First-principles data

LaYO3 (No. 74) | HSE06 | calculated smallest direct gap 5.242 eV